{"compound": "Sc2CdO4", "space_group": "Fd-3m", "method": "DFT (r2SCAN)", "bulk elastic modulus [GPa]": 156}
{"compound": "K3Ta3O6(BO3)2", "space_group": "P-62m", "method": "r2SCANh", "remark": "without LO-TO splitting", "highest-frequency Γ mode without LO–TO splitting [cm-1]": 1356}
{"compound": "Bi3Te2Se2", "space_group": "C2/m", "system": "(20-1)-oriented surface", "method": "r2SCAN+rVV10", "E_vac − EF [eV]": 4.05}
{"compound": "TiS3 (titanium trisulfide)", "space_group": "P2_1/m", "system": "(001)-oriented surface", "method": "r2SCAN+D4", "surface formation energy [J/m^2]": 0.15}